crystal & space group & system & theory & remark & result \\
\hline
KRbGeAs$_{2}$ & Ima2 & - & DFT (PBEsol) & doubtful & static ε$_{r}$ 12.2 \\
Ba5In & P4/mmm & -2.4% biaxial strain in the (100) plane & r2SCAN+SOC & - & electronic density of states near the Fermi level (within about 0.2 eV) 1.440 states/eV per atom; elastic strain energy 5.203 meV/atom; direction-averaged in-plane stress σ$_{ip}$ (positive for tension) -0.609 GPa \\
Si$_{2}$SO$_{3}$ & C2 & - & r2SCAN meta-GGA & - & volume per atom 16.6 Å³ per atom \\
Ta2WCo & Fm-3m & - & HSE06 hybrid DFT & - & bulk modulus 223 GPa \\